First-principles data

## Tm2Ni3B6 (space group Cmmm)
DFT-r2SCAN results
nearest-neighbour spacing d(B–B): 1.72 angstrom
dNN(Ni–B): 2.11 angstrom
dNN(Tm–B): 2.70 angstrom

## CaMnO2 (space group P4/mmm)
r2SCAN+U results
maximum integrated spin magnetization within an atomic sphere: 4.33 μB

## K2CaAs2O7 (space group P21/c)
r2SCAN shifted to the HSE06 gap results
refractive index (589 nm, 27° from c): 1.64
refractive index nb at 589 nm: 1.66
RI at 589 nm (vibration direction 43° from a): 1.67

## C14H14Mn2N2O16P2 (space group P-1)
r2SCAN+rVV10 results
CBM effective mass: 2.30 mₑ

## Sr14Al8Bi3 (space group R-3)
DFT-r2SCAN results
total spin magnetization with SOC: 0.51 μB per formula unit

## MnCo3Ir12 (space group P4/mmm)
DFT-r2SCAN results
dNN(Co–Ir): 2.67 angstrom
nearest-neighbour spacing d(Ir–Ir): 2.67 angstrom
dNN(Mn–Ir): 2.68 angstrom

## VMnRuRh (space group F-43m), Mössbauer hyperfine parameters of 99Ru
DFT-r2SCAN results
ruthenium isomer shift referenced to metallic ruthenium: -0.11 mm/s
Ru Mössbauer quadrupole coupling constant e²qQ: 0.00 mm/s

## LaYB12 (space group Fm-3m)
DFT-r2SCAN results
La-site Vzz: 0.00 ×10²¹ V/m²
Y-site Vzz: 0.00 ×10²¹ V/m²
B-site Vzz: -1.10 ×10²¹ V/m²
ηQ(B): 0.06
magnitude of the B quadrupole coupling constant: 1.08 MHz
maximum boron nuclear quadrupole resonance (NQR) frequency: 0.539 MHz

## WRuIr2 (space group Cmcm)
DFT-r2SCAN results
compression modulus: 371 GPa

## Sr6GaRu2O12 (space group C2/m)
DFT-r2SCAN results
magnitude of the Ru quadrupole coupling constant: 34.1 MHz
maximum ruthenium nuclear quadrupole resonance (NQR) frequency: 9.52 MHz

## Co3Cu2Al8 (space group Cmmm)
DFT-r2SCAN results
reflectivity (450 nm): 43 %
reflectivity (550 nm): 46 %
reflectivity (633 nm): 51 %
reflectivity (650 nm): 52 %

## K3Sc2PaTe6 (space group C2/m)
r2SCAN+rVV10 results
volume magnetization μ0M: 0.057 T
electron spin polarisation at εF: 82 %